| Compound | Space group | Case | Method | Remark | Total magnetic moment per atom [μ_B/atom] |
|---|---|---|---|---|---|
| Ag-Cu-Ni compound Ag₄Cu₂Ni₃ | Cm | - | DFT-PBEsol | - | 0.05 |
| CrTi₂CN₂(010) slab | Immm | 8.3 Å slab | MS-B86bl | - | 0.44 |
| RhCs₂F₄Cl₂(100) slab | I4/mmm | 10.4 Å slab | DFT-PBEsol | - | 0.11 |
| Zr-Fe-Rh compound Zr₅Fe₄Rh | P4/mmm | (110) surface, 6.7 Å slab | DFT-r2SCAN | - | 0.49 |
| Fe₂La₃B₂N₃(100) slab | I4/mmm | 7.3 Å slab | DFT-r2SCAN | - | 0.40 |
| Cr-Al compound Cr₃Al₄ | I4/mmm | (100) surface, 4.5 Å slab | DFT-r2SCAN | doubtful | 0.95 |
| PuTe | Fm-3m | (110) surface, 6.5 Å film | DFT-HSE06 | - | 3.00 |
| Ru-Co-Ni compound Ru₂CoNi | P-6m2 | - | DFT-r2SCAN | - | 0.23 |